Simulation summary

According to HISS, LiCaAs [P4/nmm] has a theoretical band gap E<sub>g</sub> of 2.06 eV.
At the r²SCAN-L level, Ir<sub>5</sub>CrV<sub>4</sub> [P4/mmm, tetragonal] shows a density of states within about 0.2 eV of the Fermi energy of 1.071 states/eV per atom.
According to GGA-PBEsol, In<sub>8</sub>Sr [I4/mmm, tetragonal] (remark: without LO-TO splitting) has a highest Γ-point phonon frequency of 124 cm⁻¹.
According to LAK, Ru<sub>2</sub>ZrSiGe [I4mm, tetragonal] has a formation energy per atom of -0.66 eV atom⁻¹.
According to evGW0@r²SCAN, a neutral arsenic interstitial in ordered Ga<sub>0.5</sub>Al<sub>0.5</sub>As [Pm, monoclinic] (supercell of 48 atoms) has a theoretical largest energy gap near the Fermi level of 0.765 eV.
At the r²SCAN level, PbBa<sub>4</sub>SeI<sub>2</sub> [P2/m, monoclinic] shows a unit-cell edge length a of 8.539 angstrom, a lattice parameter b of 4.984 angstrom and a unit cell dimension c of 8.847 angstrom.
At the GGA-PBEsol level, neutral magnesium on the barium site in AlMg<sub>3</sub>Ba<sub>2</sub> [R-3m, rhombohedral] (relative to the pure elements, supercell of 24 atoms) shows a formation enthalpy of 0.73 eV.
At the TM level, bromellite (beryllium oxide) shows a theoretical largest energy gap near the Fermi level of 7.622 eV and a theoretical HOMO-LUMO gap of 7.622 eV. As measured, it has a band gap of 10.6 eV.
According to GGA-PBEsol, the (10-10) surface plane of NiScLaP<sub>2</sub> [P6<sub>3</sub>mc, hexagonal] (6.9 Å thick film) has a density of states within about 0.2 eV of the Fermi energy of 0.604 states/eV per atom.
At the GGA-PBEsol level, CoHf<sub>3</sub>Si<sub>3</sub> [C2/m, monoclinic] shows a formation energy per atom of -0.92 eV atom⁻¹.
At the PET-MAD-S 1.6 (machine-learned potential) level, substitutional phosphorus on the antimony site in CuSbSnS<sub>4</sub> [Imma, orthorhombic] (1 in every 4 substituted) shows a substitutional energy of 0.63 eV.
According to HSE, substitutional magnesium on the calcium site in RuCaO<sub>4</sub> [I4<sub>1</sub>/amd, tetragonal] (1 in every 6 substituted) has a substitutional energy of 2.39 eV.